Computed values

Experimentally, MnAu (distorted CsCl type, P4/mmm) has an ordered moment of 3.5 μB (for Mn). MnAu (Pm-3m) was studied in GGA-PBEsol (remark: not the ground state), where its DOS near E$_F$ (about ±0.4 eV) equals 0.641 states/eV per atom, its spin polarisation of the electronic states near the Fermi level equals -51.45 % and its maximum spin magnetic moment on a single atom equals 3.848 Bohr magnetons.